Computed values

We ran transition-state theory with Eckart tunneling on ωB97M-V//ωB97X-D3(BJ) on the homogeneous gas-phase protolytic reaction between MoO₂F₂ and HI producing MoO₂FI and HF (remark: this method missed its lab check on rates) and found that its log10 of the rate constant in cm³ molecule⁻¹ s⁻¹ (100 °C, high-pressure limit) is -21.0, its log10 of the rate constant in cm³ molecule⁻¹ s⁻¹ (200 °C, high-pressure limit) is -19.4, its log10 of the rate constant in cm³ molecule⁻¹ s⁻¹ (300 °C, high-pressure limit) is -18.3 and its log10 of the rate constant in cm³ molecule⁻¹ s⁻¹ (400 °C, high-pressure limit) is -17.5.
We ran B2GP-PLYP-D3(BJ)//ωB97X-D3(BJ) on the gas-phase dissociation Se(OH)(OEt) → Se(OH) + OEt (remark: not checked against measurements; a structure keeps a stray imaginary mode) and found that its bond dissociation energy at 0 K is 2.42 eV.
We ran DFT (r2SCAN) on an O atom (bonded to 1 In, 1 Ga and 1 Zn; 3.30 Å from the defect) at interstitial H (charge +1; as a hydroxyl; nearest metals Ga at 2.4 Å, In at 2.5 Å, Ga at 2.7 Å, Ga at 2.8 Å and In at 3.2 Å) in a-InGaZnO (In:Ga:Zn = 2:2:1) (remark: not checked against measurements; a learned potential made the glass; without the cell's charged background, about 0.2 eV higher per unit of positive charge; with the core hole its sign may differ) and found that its initial-state O 1s binding-energy shift (relative to its element's mean in the defect-free film) is -0.12 eV and its initial-state O 1s binding-energy shift (relative to the same atom without the defect) is 0.33 eV.
We ran DFT (r2SCAN) on the F–P complex (F_N–P_N) in wurtzite gallium nitride [P6₃mc] (lowest formation energy configuration for each q) (remark: not checked against measurements) and found that its relaxation volume (charge +2, Fermi level at the valence band top) is 21.1 Å³, its relaxation volume (charge +2, Fermi level at the conduction band bottom) is 32.5 Å³, its slope of the formation energy with tensile biaxial strain in the (001) plane (charge +2, Fermi level at the valence band top) is -474 meV/%, its slope of the formation energy with tensile strain under uniaxial stress along [100] (charge +2, Fermi level at the valence band top, minimum over orientations) is -165 meV/% and its slope of the formation energy with tensile strain under uniaxial stress along [100] (charge +2, Fermi level at the valence band top, maximum over orientations) is -150 meV/%.
When the reaction Pd* + 2 Cl* + 2 CO(g) → Pd vacancy + PdCl2(CO)2(g) at a top Pd atom (originally bonded to 4 Cl) on α-PdCl₂(110) surface (1.55 nm² supercell) is calculated with rev-vdW-DF2//r²SCAN+rVV10 (remark: not checked against measurements), the overall reaction energy per atom removed is 1.42 eV.
We ran HSE06 on r²SCAN geometries on an O atom (bonded to 3 Ga; 2.94 Å from the defect) at an O vacancy holding one H (charge +1; as H on metal; the missing O was bonded to 2 In and 1 Ga; nearest metals Ga at 1.9 Å, In at 2.2 Å, In at 2.4 Å, Ga at 3.0 Å and Ga at 3.4 Å) in amorphous In-Ga oxide (In:Ga = 1:2) (remark: such values missed their lab check; a learned potential made the glass) and found that its quadrupole coupling C_Q of ¹⁷O is 6.44 MHz.
We ran PBEsol on rescaled r²SCAN geometries on a self-supporting film (orientation (100), thickness 3 nm) of molybdenum (Mo) [Im-3m] (number of atomic layers N = 19) (remark: not checked against measurements) and found that its excess energy over the bulk crystal (0 K) is 0.230 eV/atom and its excess energy per nominal surface area (0 K) is 3.57 J/m².
When the etch step F2(g) → F (on a further Si and a further Si) + F (on its neighbour Si), with the surface's Si-Si parted (the first reaction of F2 near the Ge-Si dimer bond of (*Si)2(*SiF)GeF; Ge in place of the reacting Si atom) on Si(100)-(2×1), with one F on each dimer atom (1.18 nm² cell) is calculated with r²SCAN+rVV10, the zero-point correction to the activation barrier (from the adsorbed state) is -0.02 eV, the zero-point correction to the transition-state energy (relative to the separated reactants) is 0.01 eV, the zero-point correction to the adsorption energy before reaction is 0.03 eV and the zero-point correction to the reaction energy (from the separated reactants to the product) is 0.05 eV.
When anion dissociation (FeBr(CO)₄⁻ → Fe(CO)₄⁻ + Br, gas phase) is calculated with ωB97M-V//ωB97X-D3(BJ) (remark: not checked against measurements; the double hybrid and the other functionals disagree), the dissociation energy at 0 K is 3.09 eV.
We ran CCSD(T)//ωB97X-D3(BJ) on dissociative electron capture by HfF₃(NH₂) in the gas phase giving HfF₃ + NH₂⁻ (remark: not checked against measurements) and found that its thermochemical threshold energy at 0 K is 3.90 eV.
We ran ωB97M-V//ωB97X-D3(BJ) on the gas-phase ion-pair formation e⁻ + PMe2(OtBu) → PMe(OtBu)⁺ + CH3⁻ + e⁻ (remark: not checked against measurements) and found that its thermochemical threshold energy at 0 K is 9.68 eV.
We ran HSE06 ΔSCF on an In atom (bonded to 5 O at 2.09 to 2.19 Å; 2.6 Å from the defect's centre; 2.4 Å into the amorphous In2O3 from the interface) at an O vacancy with added 2 H (charge +4; 2.1 Å into the amorphous In2O3 from the interface) in a stack of amorphous In₂O₃ with an amorphous HfO₂ overlayer (remark: atoms' shifts narrowly missed their lab check; one small model of the interface; the passivant doesn't stay bonded at the defect) and found that its core-level In 3d binding-energy shift (relative to the same atom without the defect) is 0.85 eV.
We ran harmonic transition-state theory on RPBE//rev-vdW-DF2 on the reaction C₂H₂* + O* → CHC* + OH* on the Ru(0001) surface and found that its log10 of the forward rate constant in s⁻¹ (200 °C, per site at unit coverages) is -4.8, its log10 of the forward rate constant in s⁻¹ (300 °C, per site at unit coverages) is -1.6, its log10 of the forward rate constant in s⁻¹ (400 °C, per site at unit coverages) is 0.6 and its log10 of the backward rate constant in s⁻¹ (300 °C, per site at unit coverages) is 3.6.
When an O atom (bonded to 2 In and 2 Zn; 2.60 Å from the defect) at interstitial H (charge -1; as a hydroxyl; nearest metals Ga at 2.3 Å, In at 2.8 Å, In at 2.9 Å, In at 3.2 Å and In at 3.3 Å) in amorphous-phase InGaZnO₄ is calculated with LAK on r²SCAN geometries (remark: such values missed their lab check; a learned potential made the glass; it may ionize in a larger cell; metals trap two of the electrons, and in HSE06 such forms are almost never as stable as charge +1), the quadrupole coupling C_Q of ¹⁷O is -1.23 MHz.
We ran r²SCAN+rVV10 on the etch step (*Ge)2(*SiCl)GeCl + HCl(g) → (*Ge)(*SiCl)GeCl2 + *GeH (HCl breaking the Ge-Ge back bond) on chlorine-passivated Si₀.₅Ge₀.₅(100)-2×1 surface with a single Cl bonded to every dimer atom (central Ge, starting bonds to Cl/Ge/Ge/Si = 2.16/2.44/2.45/2.47 Å, dissociation of the 2.45 Å bond, 1.22 nm² per cell) (remark: this method missed its lab check on barriers; a lower path may exist; one random arrangement of the alloy) and found that its activation barrier (from the adsorbed state) is 1.73 eV, its transition-state energy (relative to the separated reactants) is 1.56 eV, its reverse barrier is 1.24 eV and its overall barrier (largest rise from any state to a later one) is 1.73 eV.
When a coherent epitaxial Fe film on W(110) is calculated with r²SCAN+rVV10, the biaxial misfit strain (positive if stretched) (against its own bcc (110)) is 10.7 %.
We ran PBE0-D3(BJ)/SMD//B3LYP-D4 with no outer waters and a literature proton hydration energy on the loss of H⁺ from [TaOCl(OH)₃(H₂O)]⁻ to give [TaOCl(OH)₄]²⁻ in aqueous solution (remark: the same calculation in ωB97M-V/SMD missed its lab check; the method's mean absolute error on like measurements is 4.1 log units) and found that its pKa at 25 °C is 9.1.
When the fragmentation SiICH₃(a) → CH₃(a) + SiI(a) on (210)-oriented TiSi with silicon termination (axis convention b < c < a) is calculated with rev-vdW-DF2, the C-Si distance in the transition state (breaking bond) is 2.94 Å, the magnitude of the transition state's imaginary frequency (rigid slab) is 106 cm-1, the net Bader charge on the adsorbate in the transition state is -0.82 e and the zero-point correction to the forward barrier is -0.08 eV.
We ran LDA on r²SCAN geometries on the inclusion of four cubically stacked layers on (0001) in Cd [P63/mmc] (both faces together) (remark: not checked against measurements) and found that its fault energy is 152 mJ/m².
We ran DFT (PBEsol) on La/Mo co-substituted Pca2₁ ZrO₂ (La on 6.25% of cation sites, Mo on 3.12% of cation sites) (σ = 0, Zr₂₉La₂MoO₆₄ SQS (one configuration), monodomain, direction 1 = longest axis, direction 3 = +P defined from the fluorite structure) (remark: not checked against measurements) and found that its piezoelectric constant d33 is -3.4 pm/V, its piezoelectric constant d31 is -5.7 pm/V, its piezoelectric constant d32 is -2.7 pm/V, its piezoelectric constant d15 is -4.2 pm/V, its piezoelectric constant d24 is 10.1 pm/V and its piezoelectric constant d33,f of a clamped film (along c) is -5.91 pm/V.
We ran r²SCAN+rVV10 on an isolated slab with 6 metal-atom layers built from bulk ferroelectric Pca21 HfO₂ in the (001) orientation (polar axis c, 1×2 cell, with 2 × (OH⁻ added on the positive face and H⁺ added on the negative face), doped with 1 Ta for Hf and 1 N for O per 52 Å² cell, dopants in the middle layers) (remark: not checked against measurements; sensitive to the arrangement of H; its sign can depend on which middle layer the dopants took) and found that its change on doping in the vacuum-level step (polarization's positive face minus polarization's negative face) is -0.12 eV.
When an O atom (bonded to 2 Si at 1.61 to 1.62 Å with an angle of 146°; 2.5 Å from the defect's centre; 3.5 Å into the amorphous SiO2 from the electrode's outer plane) at F on O's site (2.4 Å into the amorphous SiO2 from the electrode's outer plane) in a stack of amorphous SiO2 between Ru(0001) electrodes with 1.1 more O per nm² is calculated with r²SCAN ΔSCF (remark: atoms' shifts narrowly missed their lab check; one small model of the interface; the oxide's binding energies are probably too high), the core-level O 1s binding energy (from the Fermi level, calibrated to one measured line) is 532.81 eV.
We ran rev-vdW-DF2 on r²SCAN+rVV10 geometries on the reaction Si-O + H2O → Si-OH + H-O of one molecule with one Si-O bond in methyl-terminated OSG (SiCOH) with Me/Si ≈ 0.33 (Si₃₀C₁₀O₅₅H₃₀ cell) (r(Si–O) = 1.63 Å, θ(Si–O–Si) = 151°, one bond selected for low E_product, attacked Si CN = 3 (O) + 1 (C), leaving O CN = 2 (Si)) (remark: barely checked against measurements; the glass is a bond-switching model; probably about 0.2 eV too low, to judge by coupled cluster on molecules) and found that its transition-state energy (relative to the free gas and the empty glass) is 0.94 eV and its activation barrier (from the molecule's lowest state beside the bond) is 0.84 eV.
We ran DFT (r2SCAN) on tetragonal (P42/nmc) ZrO2 with Li on 6.25% of the cation sites and compensating vacancies on 4.69% of the O sites (stress-free, one quasi-random Zr30Li2O61 cell) (remark: not checked against measurements; the tetragonal cell has distorted in this method) and found that its shortest edge of the pseudocubic cell is 5.106 Å, its middle edge of the pseudocubic cell is 5.111 Å and its longest edge of the pseudocubic cell is 5.166 Å.
We ran r²SCAN-D4//ωB97X-D3(BJ) on the gas-phase dissociative electron attachment e⁻ + SiF3(OiPr) → SiF2(OiPr) + F⁻ (remark: not checked against measurements) and found that its thermochemical threshold energy at 0 K is 3.58 eV.
When the bcc Mo(001) / fcc Rh(001) junction (listed from the bottom up, matched at 10:13 surface cells, strained by up to 1.4%, each crystal's close-packed rows turned from the last one's by 15°) is calculated with DFT (PBEsol) (remark: the same calculation in r2SCAN missed its lab check; an idealized interface), the work of adhesion (between the lower Mo and the upper Rh) is 4.97 J/m².
When a surface Zr atom (bonded to 6 O, and to O of the adsorbate; 1.6 Å below the adsorbate-free surface's top heavy atom) beside the adsorbed product of the step OH* + MeSO3H → O3SMe* + H2O on (-111)-oriented monoclinic ZrO₂ after surface hydroxylation (4.5 × 10¹⁴ OH/cm² in bridging sites) (surface coverage 0.75 nm⁻²) is calculated with HSE06 ΔSCF on r²SCAN+rVV10 geometries (remark: its lab check passed, but had no case like this; its calibration, in a metal, may not carry over; the product may have lower forms; less sure for a transition metal in a compound), the core-level Zr 3d5/2 binding energy (from the vacuum level of the adsorbate-free surface, calibrated to one measured line) is 185.85 eV.
We ran ωB97M-V//ωB97X-D3(BJ) on the gas-phase dissociation FeOF2⁺ → FeF2 + O⁺ (remark: not checked against measurements; the double hybrid and the other functionals disagree; a ground state's spin is unsure; spin-contaminated) and found that its dissociation energy at 0 K is 3.92 eV.
When a Hf atom (in C8H23HfN4; bonded to 4 N) of reacted Hf(NMe2)4 (split into C8H23HfN4 (on W) and H (on W)) on bare W(110) (coverage 0.88 per nm²) is calculated with r²SCAN ΔSCF on r²SCAN+rVV10 geometries (remark: not checked against measurements; other products may be lower; less sure for a transition metal in a compound), the core-level Hf 4f7/2 binding-energy shift (relative to Hf bonded to 4 N in gaseous Hf(NMe2)4, after adding the adsorbate-free surface's work function) is -0.12 eV, the initial-state part of the Hf 4f7/2 shift (relative to Hf bonded to 4 N in gaseous Hf(NMe2)4, after adding the adsorbate-free surface's work function) is 2.26 eV and the final-state (screening) part of the Hf 4f7/2 shift (relative to Hf bonded to 4 N in gaseous Hf(NMe2)4, after adding the adsorbate-free surface's work function) is -2.38 eV.
We ran a collision-limit estimate on CCSD(T)//PBE0-D3(BJ) on the gas-phase reaction BiCl2(hmds) → BiCl2 + hmds (hmds: bis(trimethylsilyl)amido) (remark: not checked against measurements) and found that its log10 of an upper bound on the high-pressure rate constant in s⁻¹ (200 °C) is -9.2, its log10 of an upper bound on the high-pressure rate constant in s⁻¹ (300 °C) is -4.0 and its log10 of an upper bound on the high-pressure rate constant in s⁻¹ (400 °C) is -0.3.
When a Ga-for-Al substitution (Ga_Al) in alpha-alumina [R-3c] (off-centre Ga configuration, q = -2, n_def = 1 × 10^20 cm^-3, phonon–electron scattering omitted) is calculated with r²SCAN + T-matrix and Boltzmann transport (remark: this method missed its lab check on dopants that give free carriers; the defect's scattering is probably a little low), the mean phonon-defect scattering rate from the force-constant change alone (2 THz) is 1.3 ns⁻¹, the mean phonon-defect scattering rate from the force-constant change alone (3 THz) is 6.6 ns⁻¹, the mean phonon-defect scattering rate from the force-constant change alone (4 THz) is 25 ns⁻¹, the mean phonon-defect scattering rate from the force-constant change alone (6 THz) is 190 ns⁻¹, the mean phonon-defect scattering rate from the force-constant change alone (8 THz) is 210 ns⁻¹ and the mean phonon-defect scattering rate from the force-constant change alone (12 THz) is 240 ns⁻¹.
When free-electron attachment to gas-phase Rh(PF₃) producing the atomic rhodium anion and neutral PF₃ is calculated with CCSD(T)//ωB97X-D3(BJ) (remark: not checked against measurements; an atom's spin-orbit lowering may be too small), the thermochemical threshold energy at 0 K is 1.10 eV.